Calculated properties

[vdW-DF3-opt2] InGaAl2P4 [P-4m2]: volume per atom = 21.8 Å^3/atom
[rSCAN] Pt5AgP [P4/mmm]: calculated band gap E_g = 0.00 eV